Computed values

Compound  Space group  Theory  Result
Y3TaO7  Cmcm  r2SCAN  bulk modulus K 173 GPa
Pd2Bi3  P63/mmc  r2SCAN  total magnetic moment per atom 0.00 μ_B/atom